DFT results

formula, symmetry, theory, calculated band-gap energy [eV]
Ti2Sn3O10, "Cmm2, #35", HSE06, 3.65